First-principles data

Task: estimate the PET-OMat-S (machine-learned potential) result for monoclinic AgF4Pd (C2/m) (remark: without LO-TO splitting).
Answer: highest phonon wavenumber at q = 0 (without LO–TO splitting) 489 cm^-1

Task: estimate the MACE-MPA-0 (machine-learned potential) result for BaMg2Hg3O6 (C2/m) (remark: without LO-TO splitting).
Answer: highest phonon wavenumber at q = 0 (without LO–TO splitting) 653 cm^-1

Task: estimate the HSE06 result for tetragonal BaMn4P4Y (P4/mmm) (remark: doubtful; without LO-TO splitting).
Answer: highest phonon wavenumber at q = 0 (without LO–TO splitting) 310 cm^-1

Task: estimate the CHGNet 0.3.0 (machine-learned potential) result for rhombohedral B2CuO6Si (R-3) (remark: without LO-TO splitting).
Answer: highest phonon wavenumber at q = 0 (without LO–TO splitting) 1080 cm^-1

Task: estimate the PET-OMat-S (machine-learned potential) result for orthorhombic C2CdV5 (Immm) (remark: without LO-TO splitting).
Answer: highest phonon wavenumber at q = 0 (without LO–TO splitting) 641 cm^-1

Task: estimate the MACE-MPA-0 (machine-learned potential) result for monoclinic In4STe5 (C2/m) (remark: without LO-TO splitting).
Answer: highest phonon wavenumber at q = 0 (without LO–TO splitting) 210 cm^-1

Task: estimate the SevenNet-l3i5 (machine-learned potential) result for trigonal Lu2O (P-3m1) (remark: without LO-TO splitting).
Answer: highest phonon wavenumber at q = 0 (without LO–TO splitting) 365 cm^-1

Task: estimate the PET-OMAD-S (machine-learned potential) result for hexagonal GaHf6Si (P-6m2) (remark: without LO-TO splitting).
Answer: highest phonon wavenumber at q = 0 (without LO–TO splitting) 241 cm^-1